DFT results

According to binary-encounter-Bethe (BEB) theory on Hartree-Fock orbitals with an ωB97M-V threshold, gaseous CHF2I (name: difluoroiodomethane) (remark: not checked against measurements) has a total electron-impact ionization cross section at 100 eV of 8.37 Å², a total electron-impact ionization cross section at 200 eV of 6.81 Å², a total electron-impact ionization cross section at 500 eV of 4.12 Å² and a total electron-impact ionization cross section at 1000 eV of 2.54 Å².
At the binary-encounter-Bethe (BEB) theory on Hartree-Fock orbitals with an ωB97M-V threshold level, gaseous SOBr2 (name: thionyl bromide) (remark: not checked against measurements) shows a total electron-impact ionization cross section at 100 eV of 11.0 Å², a total electron-impact ionization cross section at 200 eV of 8.60 Å², a total electron-impact ionization cross section at 500 eV of 4.98 Å² and a total electron-impact ionization cross section at 1000 eV of 3.00 Å².
At the binary-encounter-Bethe (BEB) theory on Hartree-Fock orbitals with an ωB97M-V threshold level, gaseous SiMe3(OAc) (name: (acetato)trimethylsilane) (remark: not checked against measurements) shows a total electron-impact ionization cross section at 100 eV of 18.2 Å², a total electron-impact ionization cross section at 200 eV of 14.7 Å², a total electron-impact ionization cross section at 500 eV of 8.75 Å² and a total electron-impact ionization cross section at 1000 eV of 5.33 Å².
According to binary-encounter-Bethe (BEB) theory on Hartree-Fock orbitals with an ωB97M-V threshold, gaseous GaCl2(OMe) (name: dichloro(methoxo)gallium) (remark: not checked against measurements) has a total electron-impact ionization cross section at 100 eV of 12.3 Å², a total electron-impact ionization cross section at 200 eV of 10.1 Å², a total electron-impact ionization cross section at 500 eV of 6.15 Å² and a total electron-impact ionization cross section at 1000 eV of 3.82 Å².